With G0W0@ωB97X-D3(BJ)//ωB97X-D3(BJ), we obtain for gaseous Ni(CO)2(PF3) (name: dicarbonyl(trifluorophosphine)nickel) (remark: not checked against measurements) a binding energy of occupied level 1 counted down from the HOMO, degenerate levels counted once of 8.5 eV, a binding energy of occupied level 2 counted down from the HOMO, degenerate levels counted once of 8.6 eV, a binding energy of occupied level 3 counted down from the HOMO, degenerate levels counted once of 8.9 eV, a binding energy of occupied level 4 counted down from the HOMO, degenerate levels counted once of 13.1 eV, a binding energy of occupied level 5 counted down from the HOMO, degenerate levels counted once of 15.1 eV and a binding energy of occupied level 6 counted down from the HOMO, degenerate levels counted once of 15.9 eV. Calculations on gaseous ReO(OMe) (name: methoxooxorhenium) with G0W0@ωB97X-D3(BJ)//ωB97X-D3(BJ) (remark: not checked against measurements) yield a binding energy of occupied level 1 counted down from the HOMO, degenerate levels counted once of 7.7 eV, a binding energy of occupied level 2 counted down from the HOMO, degenerate levels counted once of 9.0 eV, a binding energy of occupied level 3 counted down from the HOMO, degenerate levels counted once of 9.7 eV, a binding energy of occupied level 4 counted down from the HOMO, degenerate levels counted once of 12.1 eV, a binding energy of occupied level 5 counted down from the HOMO, degenerate levels counted once of 12.3 eV and a binding energy of occupied level 6 counted down from the HOMO, degenerate levels counted once of 12.9 eV. With G0W0@ωB97X-D3(BJ)//ωB97X-D3(BJ), we obtain for gaseous IrO2F2 (name: difluorodioxoiridium) (remark: not checked against measurements) a binding energy of occupied level 1 counted down from the HOMO, degenerate levels counted once of 10.9 eV, a binding energy of occupied level 2 counted down from the HOMO, degenerate levels counted once of 11.5 eV, a binding energy of occupied level 3 counted down from the HOMO, degenerate levels counted once of 13.5 eV, a binding energy of occupied level 4 counted down from the HOMO, degenerate levels counted once of 13.7 eV, a binding energy of occupied level 5 counted down from the HOMO, degenerate levels counted once of 14.6 eV and a binding energy of occupied level 6 counted down from the HOMO, degenerate levels counted once of 15.1 eV. With G0W0@ωB97X-D3(BJ)//ωB97X-D3(BJ), we obtain for gaseous Cu(dmae)2 (name: bis(2-dimethylaminoethoxo)copper) (remark: not checked against measurements) a binding energy of occupied level 1 counted down from the HOMO, degenerate levels counted once of 7.5 eV, a binding energy of occupied level 2 counted down from the HOMO, degenerate levels counted once of 8.0 eV, a binding energy of occupied level 3 counted down from the HOMO, degenerate levels counted once of 8.2 eV, a binding energy of occupied level 4 counted down from the HOMO, degenerate levels counted once of 8.7 eV, a binding energy of occupied level 5 counted down from the HOMO, degenerate levels counted once of 9.1 eV and a binding energy of occupied level 6 counted down from the HOMO, degenerate levels counted once of 9.3 eV. With G0W0@ωB97X-D3(BJ)//ωB97X-D3(BJ), we obtain for gaseous TiEtCl3 (name: trichloro(ethyl)titanium) (remark: not checked against measurements) a binding energy of occupied level 1 counted down from the HOMO, degenerate levels counted once of 10.4 eV, a binding energy of occupied level 2 counted down from the HOMO, degenerate levels counted once of 11.6 eV, a binding energy of occupied level 3 counted down from the HOMO, degenerate levels counted once of 12.0 eV, a binding energy of occupied level 4 counted down from the HOMO, degenerate levels counted once of 12.5 eV, a binding energy of occupied level 5 counted down from the HOMO, degenerate levels counted once of 12.6 eV and a binding energy of occupied level 6 counted down from the HOMO, degenerate levels counted once of 13.2 eV. Calculations on gaseous As4 (name: tetraarsenic) with G0W0@ωB97X-D3(BJ)//ωB97X-D3(BJ) yield a binding energy of occupied level 1 counted down from the HOMO, degenerate levels counted once of 8.8 eV, a binding energy of occupied level 2 counted down from the HOMO, degenerate levels counted once of 9.8 eV, a binding energy of occupied level 3 counted down from the HOMO, degenerate levels counted once of 11.1 eV and a binding energy of occupied level 4 counted down from the HOMO, degenerate levels counted once of 16.8 eV. With G0W0@ωB97X-D3(BJ)//ωB97X-D3(BJ), we obtain for gaseous SiF3(SMe) (name: trifluoro(methanethiolato)silane) a binding energy of occupied level 1 counted down from the HOMO, degenerate levels counted once of 10.4 eV, a binding energy of occupied level 2 counted down from the HOMO, degenerate levels counted once of 12.3 eV, a binding energy of occupied level 3 counted down from the HOMO, degenerate levels counted once of 13.8 eV, a binding energy of occupied level 4 counted down from the HOMO, degenerate levels counted once of 15.6 eV, a binding energy of occupied level 5 counted down from the HOMO, degenerate levels counted once of 15.8 eV and a binding energy of occupied level 6 counted down from the HOMO, degenerate levels counted once of 16.2 eV. With G0W0@ωB97X-D3(BJ)//ωB97X-D3(BJ), we obtain for gaseous BeMe (name: methylberyllium) (remark: not checked against measurements) a binding energy of occupied level 1 counted down from the HOMO, degenerate levels counted once of 7.9 eV, a binding energy of occupied level 2 counted down from the HOMO, degenerate levels counted once of 11.4 eV, a binding energy of occupied level 3 counted down from the HOMO, degenerate levels counted once of 11.8 eV, a binding energy of occupied level 4 counted down from the HOMO, degenerate levels counted once of 14.0 eV and a binding energy of occupied level 5 counted down from the HOMO, degenerate levels counted once of 22.0 eV. With G0W0@ωB97X-D3(BJ)//ωB97X-D3(BJ), we obtain for gaseous Hf(vinyl)(NMe2)3 (name: tris(dimethylamido)(vinyl)hafnium) (remark: not checked against measurements) a binding energy of occupied level 1 counted down from the HOMO, degenerate levels counted once of 8.2 eV, a binding energy of occupied level 2 counted down from the HOMO, degenerate levels counted once of 8.4 eV, a binding energy of occupied level 3 counted down from the HOMO, degenerate levels counted once of 9.3 eV, a binding energy of occupied level 4 counted down from the HOMO, degenerate levels counted once of 9.5 eV, a binding energy of occupied level 5 counted down from the HOMO, degenerate levels counted once of 11.1 eV and a binding energy of occupied level 6 counted down from the HOMO, degenerate levels counted once of 13.0 eV. Calculations on gaseous Sn(OH)3 (name: trihydroxotin) with G0W0@ωB97X-D3(BJ)//ωB97X-D3(BJ) (remark: not checked against measurements) yield a binding energy of occupied level 1 counted down from the HOMO, degenerate levels counted once of 9.3 eV, a binding energy of occupied level 2 counted down from the HOMO, degenerate levels counted once of 11.7 eV, a binding energy of occupied level 3 counted down from the HOMO, degenerate levels counted once of 12.2 eV, a binding energy of occupied level 4 counted down from the HOMO, degenerate levels counted once of 12.3 eV, a binding energy of occupied level 5 counted down from the HOMO, degenerate levels counted once of 12.8 eV and a binding energy of occupied level 6 counted down from the HOMO, degenerate levels counted once of 13.6 eV. With G0W0@ωB97X-D3(BJ)//ωB97X-D3(BJ), we obtain for gaseous AlH3(NCMe) (name: (acetonitrile)trihydridoaluminium) a binding energy of occupied level 1 counted down from the HOMO, degenerate levels counted once of 10.0 eV. With G0W0@ωB97X-D3(BJ)//ωB97X-D3(BJ), we obtain for gaseous Te(NMe2)(OH) (name: (dimethylamido)(hydroxo)tellurium) a binding energy of occupied level 1 counted down from the HOMO, degenerate levels counted once of 8.1 eV. With G0W0@ωB97X-D3(BJ)//ωB97X-D3(BJ), we obtain for gaseous SiI3 (name: triiodosilyl radical) (remark: not checked against measurements) a binding energy of occupied level 1 counted down from the HOMO, degenerate levels counted once of 8.4 eV, a binding energy of occupied level 2 counted down from the HOMO, degenerate levels counted once of 9.7 eV, a binding energy of occupied level 3 counted down from the HOMO, degenerate levels counted once of 10.0 eV, a binding energy of occupied level 4 counted down from the HOMO, degenerate levels counted once of 10.5 eV, a binding energy of occupied level 5 counted down from the HOMO, degenerate levels counted once of 11.2 eV and a binding energy of occupied level 6 counted down from the HOMO, degenerate levels counted once of 11.7 eV. Calculations on gaseous Al(OH)2 (name: dihydroxoaluminium) with G0W0@ωB97X-D3(BJ)//ωB97X-D3(BJ) (remark: not checked against measurements) yield a binding energy of occupied level 1 counted down from the HOMO, degenerate levels counted once of 8.4 eV, a binding energy of occupied level 2 counted down from the HOMO, degenerate levels counted once of 12.0 eV, a binding energy of occupied level 3 counted down from the HOMO, degenerate levels counted once of 12.5 eV, a binding energy of occupied level 4 counted down from the HOMO, degenerate levels counted once of 12.9 eV, a binding energy of occupied level 5 counted down from the HOMO, degenerate levels counted once of 13.0 eV and a binding energy of occupied level 6 counted down from the HOMO, degenerate levels counted once of 13.6 eV. Calculations on gaseous BMe(NH3) (name: ammine(methyl)boron) with G0W0@ωB97X-D3(BJ)//ωB97X-D3(BJ) yield a binding energy of occupied level 1 counted down from the HOMO, degenerate levels counted once of 6.3 eV, a binding energy of occupied level 2 counted down from the HOMO, degenerate levels counted once of 12.1 eV, a binding energy of occupied level 3 counted down from the HOMO, degenerate levels counted once of 13.9 eV, a binding energy of occupied level 4 counted down from the HOMO, degenerate levels counted once of 16.7 eV and a binding energy of occupied level 5 counted down from the HOMO, degenerate levels counted once of 18.8 eV. With G0W0@ωB97X-D3(BJ)//ωB97X-D3(BJ), we obtain for gaseous SiF2Br (name: bromodifluorosilyl radical) (remark: not checked against measurements) a binding energy of occupied level 1 counted down from the HOMO, degenerate levels counted once of 10.0 eV, a binding energy of occupied level 2 counted down from the HOMO, degenerate levels counted once of 11.8 eV, a binding energy of occupied level 3 counted down from the HOMO, degenerate levels counted once of 12.1 eV, a binding energy of occupied level 4 counted down from the HOMO, degenerate levels counted once of 14.1 eV, a binding energy of occupied level 5 counted down from the HOMO, degenerate levels counted once of 14.7 eV and a binding energy of occupied level 6 counted down from the HOMO, degenerate levels counted once of 16.1 eV. Calculations on gaseous GaH2(NiPr2) (name: (diisopropylamido)dihydridogallium) with G0W0@ωB97X-D3(BJ)//ωB97X-D3(BJ) yield a binding energy of occupied level 1 counted down from the HOMO, degenerate levels counted once of 8.2 eV. With G0W0@ωB97X-D3(BJ)//ωB97X-D3(BJ), we obtain for gaseous Zr(CH2Ph)Cl3 (name: (benzyl)trichlorozirconium) (remark: not checked against measurements) a binding energy of occupied level 1 counted down from the HOMO, degenerate levels counted once of 8.6 eV, a binding energy of occupied level 2 counted down from the HOMO, degenerate levels counted once of 10.0 eV, a binding energy of occupied level 3 counted down from the HOMO, degenerate levels counted once of 10.7 eV, a binding energy of occupied level 4 counted down from the HOMO, degenerate levels counted once of 11.2 eV, a binding energy of occupied level 5 counted down from the HOMO, degenerate levels counted once of 11.5 eV and a binding energy of occupied level 6 counted down from the HOMO, degenerate levels counted once of 11.7 eV. With G0W0@ωB97X-D3(BJ)//ωB97X-D3(BJ), we obtain for gaseous PtH (name: platinum monohydride) (remark: not checked against measurements) a binding energy of occupied level 1 counted down from the HOMO, degenerate levels counted once of 8.8 eV, a binding energy of occupied level 2 counted down from the HOMO, degenerate levels counted once of 9.0 eV, a binding energy of occupied level 3 counted down from the HOMO, degenerate levels counted once of 9.6 eV, a binding energy of occupied level 4 counted down from the HOMO, degenerate levels counted once of 10.0 eV, a binding energy of occupied level 5 counted down from the HOMO, degenerate levels counted once of 13.0 eV and a binding energy of occupied level 6 counted down from the HOMO, degenerate levels counted once of 13.3 eV. Calculations on gaseous OsO2Cl (name: chlorodioxoosmium) with G0W0@ωB97X-D3(BJ)//ωB97X-D3(BJ) (remark: not checked against measurements) yield a binding energy of occupied level 1 counted down from the HOMO, degenerate levels counted once of 10.1 eV, a binding energy of occupied level 2 counted down from the HOMO, degenerate levels counted once of 10.3 eV, a binding energy of occupied level 3 counted down from the HOMO, degenerate levels counted once of 10.7 eV, a binding energy of occupied level 4 counted down from the HOMO, degenerate levels counted once of 12.8 eV, a binding energy of occupied level 5 counted down from the HOMO, degenerate levels counted once of 12.8 eV and a binding energy of occupied level 6 counted down from the HOMO, degenerate levels counted once of 13.1 eV. With G0W0@ωB97X-D3(BJ)//ωB97X-D3(BJ), we obtain for gaseous InH(OH2) (name: aquahydridoindium) a binding energy of occupied level 1 counted down from the HOMO, degenerate levels counted once of 7.6 eV. With G0W0@ωB97X-D3(BJ)//ωB97X-D3(BJ), we obtain for gaseous MoFCl4 (name: tetrachlorofluoromolybdenum) (remark: not checked against measurements) a binding energy of occupied level 1 counted down from the HOMO, degenerate levels counted once of 9.8 eV, a binding energy of occupied level 2 counted down from the HOMO, degenerate levels counted once of 11.4 eV, a binding energy of occupied level 3 counted down from the HOMO, degenerate levels counted once of 11.6 eV, a binding energy of occupied level 4 counted down from the HOMO, degenerate levels counted once of 11.8 eV, a binding energy of occupied level 5 counted down from the HOMO, degenerate levels counted once of 12.0 eV and a binding energy of occupied level 6 counted down from the HOMO, degenerate levels counted once of 12.2 eV. Calculations on gaseous MoOCl3 (name: trichlorooxomolybdenum) with G0W0@ωB97X-D3(BJ)//ωB97X-D3(BJ) (remark: not checked against measurements) yield a binding energy of occupied level 1 counted down from the HOMO, degenerate levels counted once of 9.2 eV, a binding energy of occupied level 2 counted down from the HOMO, degenerate levels counted once of 11.8 eV, a binding energy of occupied level 3 counted down from the HOMO, degenerate levels counted once of 12.0 eV, a binding energy of occupied level 4 counted down from the HOMO, degenerate levels counted once of 12.1 eV, a binding energy of occupied level 5 counted down from the HOMO, degenerate levels counted once of 12.3 eV and a binding energy of occupied level 6 counted down from the HOMO, degenerate levels counted once of 12.8 eV. With G0W0@ωB97X-D3(BJ)//ωB97X-D3(BJ), we obtain for gaseous MnCp(CO)(PH3) (name: carbonyl(cyclopentadienyl)(phosphine)manganese) (remark: not checked against measurements; a ground state's spin is unsure) a binding energy of occupied level 1 counted down from the HOMO, degenerate levels counted once of 6.2 eV, a binding energy of occupied level 2 counted down from the HOMO, degenerate levels counted once of 6.5 eV, a binding energy of occupied level 3 counted down from the HOMO, degenerate levels counted once of 6.9 eV, a binding energy of occupied level 4 counted down from the HOMO, degenerate levels counted once of 7.5 eV, a binding energy of occupied level 5 counted down from the HOMO, degenerate levels counted once of 7.7 eV and a binding energy of occupied level 6 counted down from the HOMO, degenerate levels counted once of 7.9 eV.